Task: estimate the r2SCAN+rVV10 result for EtOH adsorbed on bare α-quartz SiO2(0001), closed by siloxane bridges (coverage 0.70 per nm², intact).
Answer: surface distortion energy 0.01 eV, adsorbate strain energy (distortion/interaction analysis) 0.00 eV, interaction energy (E_int) of the distorted fragments, adsorbate and surface -0.32 eV and ΔE_c,nl on adsorption (nonlocal dispersion term) -0.16 eV

Task: estimate the HSE06 on r2SCAN geometries result for an O atom (neighbours Ga at 1.89 Å (which has 4 O), Ga at 1.91 Å (3 O), In at 2.12 Å (5 O); 3.04 Å from the defect) at an O vacancy (charge +1; the missing O was bonded to 1 Ga and 2 Zn; nearest metals Ga at 1.6 Å, Zn at 1.9 Å, Ga at 3.0 Å, Zn at 3.2 Å and Ga at 3.7 Å) in amorphous InGaZnO4 of low density (5.53 g/cm³) (remark: a learned potential made the glass; this form is never the stable one in HSE06).
Answer: spin-up minus spin-down s-electron count in the atomic PAW sphere 0.005 electrons and p spin population ρ_p inside the atom's PAW sphere 0.046 electrons

Task: estimate the r2SCAN on HSE06 geometries result for interstitial W (Wᵢ) in monoclinic HfO₂ (charge -1, spin 1/2, about C1 symmetry, nucleus: O with 3 Hf at 2.13 to 2.21 Å and 1 W at 2.14 Å, 2.14 Å from the atom with the most spin) (remark: in a test radical the isotropic part was over 25% off the all-electron value).
Answer: a_iso(¹⁷O) -3.41 MHz and electron–nuclear dipolar coupling constant T for ¹⁷O (A∥ = A_iso + 2T) -3.79 MHz

Task: estimate the r2SCAN+rVV10 result for the reaction H2(g) + Cl* → H* + HCl(g) (exchange with a surface group; the two bonds swap partners) at a surface Si atom on Cl-terminated Si(001)-(2×1) under +3.0% in-plane strain (2.51 nm² supercell) (remark: not checked against measurements).
Answer: pre-reaction adsorption energy, negative when bound -0.03 eV, energy of the separated products relative to the separated reactants 0.79 eV, E_rxn with the gaseous product still adsorbed, relative to the separated reactants 0.65 eV and E_des (product) 0.14 eV